When the CH₂CH₂CH₂CH₂CH₂CH₂CHCH ring adsorbed on Ir(211) is calculated with detailed balance with unit sticking on rev-vdW-DF2 (remark: this method missed its lab check on binding energies), the log₁₀ of the desorption rate coefficient in s⁻¹ at 200 °C is -7.0, the log₁₀ of the desorption rate coefficient in s⁻¹ at 300 °C is -2.7 and the log₁₀ of the desorption rate coefficient in s⁻¹ at 400 °C is 0.4.
We ran PBE0-D3(BJ)/SMD//B3LYP-D4 with no outer waters and a literature proton hydration energy on the reaction [Hf(OH)₆]²⁻ + Cl⁻ + H⁺ ⇌ [HfCl(OH)₅]²⁻ + H₂O in aqueous solution (remark: not checked against measurements, and ωB97M-V/SMD's mean absolute error on binding constants is 8.1 log units) and found that its decadic logarithm of Keq at 25 °C is 16.9.
We ran rev-vdW-DF2 on an ordered monolayer of the thiol C8H18S (R-SH → RS* + ½ H2, R = octyl) on bare Co(0001) (3.81 molecules per nm², 1 per cell) (remark: not checked against measurements; uncertain by about 0.2 μB) and found that its adsorbate-induced shift in the spin moment of the FM slab is -0.6 μB per molecule.
When acac adsorbed on Rh(111) (acac: acetylacetonate) is calculated with RPBE//rev-vdW-DF2 (remark: the same calculation in rev-vdW-DF2 missed its lab check), the E_f [CH₄(g)/H₂O(g)/H₂(g) reference] is 6.76 eV.
When the gas-phase dissociative ionization e⁻ + SeCl(NCO) → SeCl⁺ + NCO + 2 e⁻ is calculated with ωB97M-V//ωB97X-D3(BJ) (remark: not checked against measurements), the thermochemical threshold Eth(0 K) is 11.76 eV.
We ran r²SCAN+rVV10 on (dimethylamino)trimethylsilane adsorbed on (2×1) oxygen-covered W(110) surface (½ ML in threefold sites) (1.13 nm² surface unit cell) and found that its adsorption-induced change in cell dipole moment, positive with the positive end outward is 0.40 e Å, its adsorption-induced change in work function, ΔW is -0.65 eV, its shift in the adsorption energy due to zero-point vibrations is 0.03 eV and its entropy change upon adsorption within the harmonic approximation, T = 250 °C, p = 1 bar is -186 J/(mol K).
We ran HSE06 on r²SCAN geometries on 4H-SiC (P63mc) with a substitutional Ga concentration of 1.3×10²¹/cm³ (2.78% of Si lattice sites) (ordered array of neutral impurities on hexagonal (h) sites, 4 nearest-neighbor C, pure host's r2SCAN lattice, local symmetry 3m, spin-orbit coupling neglected) (remark: not checked against measurements; another form is close in energy, and other methods may prefer it) and found that its unfolded spectral weight at the Fermi level is 68 %, its relative Ga weight in the band's Fermi-surface states is 7.3 % and its wavefunction weight of the undoped band on the replaced atom at kF is 0.7 %.
When the band of the rock of CH3 bonded to Si (mixed with the bend of OH bonded to two Hf; antisymmetric Si-C stretch of CH3 bonded to Si; the 2nd highest in wavenumber of 3 such; 2 modes per cell) at the reacting site after the step O-H* + SiMe3Cl → O-SiMe3* + HCl on hydroxylated monoclinic HfO2(-111), with 2.3 terminal OH and 2.3 bridging OH per nm² (1.3 nm² cell) is calculated with r²SCAN+rVV10 (remark: such values missed their lab check in r2SCAN+rVV10; the product may have lower forms), the lower end of the band's harmonic frequency range is 737 cm⁻¹, the ν̃_harm of the band's highest-wavenumber component is 769 cm⁻¹, the harmonic wavenumber for polarization perpendicular to the surface is 755 cm⁻¹ and the harmonic vibrational frequency (E ∥ surface) is 764 cm⁻¹.
We ran transition-state theory on r²SCAN+rVV10 on the reaction O-H* + Ru(tmm)(CO)3 → O-Ru(CO)3(tmm·H)* (Ru(tmm)(CO)3 = tricarbonyl(trimethylenemethane)ruthenium) at a full inhibitor layer of 3-hexyne (bound by hexyne + H* → C6H11*; 3.0 per nm²) on hydroxylated m-ZrO₂(1̄11) surface (4.5 bridging OH/nm²) (supercell area 1.33 nm², p_gas = 10 Pa) (remark: not checked against measurements; a higher saddle may lie on the way; with estimated vibrations) and found that its Arrhenius activation energy Ea with the adsorbed state as initial state, T = 250 °C is 3.45 eV, its log10(ν / s⁻¹) of the reaction out of the adsorbed state at 250 °C is 13.2, its common logarithm of the forward reaction rate coefficient (per second, from the adsorbed state) at 250 °C is -20.0, its lg(k_rev/s⁻¹), T = 250 °C is 6.4 and its log10 of the forward rate per site in s⁻¹ at 250 °C, ignoring the reverse reaction is -30.0.
We ran r²SCAN+rVV10 on Ti_3 on bare Si(100)-p(2×2) featuring buckled surface dimers, no passivation (lowest-energy 3D or upright configuration) (remark: may include a change of the surface itself; an atom lies within the surface) and found that its min. d(Ti–Ti), intracluster is 2.70 Å, its d_min to surface Si is 2.49 Å, its overall charge state of the cluster from Bader charge analysis is 2.73 e, its total Hirshfeld spin moment of the cluster is 2.7 Bohr magnetons and its E_adh (vs. isolated cluster at its as-adsorbed geometry, positive if bound) is 10.19 eV.
When the gas-phase reaction WCl5(PH3) → WCl5 + PH3 is calculated with a collision-limit estimate on ωB97M(2)//PBE0-D3(BJ) (remark: not checked against measurements; spin-orbit coupling is treated only roughly), the common logarithm of an upper bound on the high-pressure-limit rate constant in s⁻¹ at 200 °C is 9.3, the common logarithm of an upper bound on the high-pressure-limit rate constant in s⁻¹ at 300 °C is 10.6 and the common logarithm of an upper bound on the high-pressure-limit rate constant in s⁻¹ at 400 °C is 11.5.
When a surface N atom (bonded to H and Si, and to C of the adsorbate; accepting an H bond from N, donating an H bond to N; level with the adsorbate-free surface's top heavy atom) beside reacted CH2 (turned into CH3 (with H from the slab, on N)) on β-Si3N4(0001) with 6.0 NH2 and 6.0 NH per nm² (coverage 0.67 per nm²) is calculated with PBEsol ΔSCF on r²SCAN+rVV10 geometries (remark: its lab check passed, but had no case like this; other products may be lower), the N 1s core-electron binding energy (CEBE) from the adsorbate-free substrate's vacuum level on a scale anchored to one measured line is 401.95 eV and the N 1s binding energy shift relative to the substrate peak is 1.40 eV.